Formula & Symmetry & Case & Functional & Remark & Activation energy for Mo-vacancy-mediated diffusion at equilibrium under Mo-rich conditions, referenced to the most stable site [eV] & Equilibrium activation energy for diffusion by the Mo vacancy mechanism, relative to its most stable site (C-rich limit) [eV] \\
\hline
MoC & P-6m2 & dissolved Ti, rich limits set by the pure elements or spontaneous vacancies, ignoring other compounds & PBEsol on r²SCAN geometries & the same calculation in r2SCAN missed its lab check & 9.14 & 8.69 \\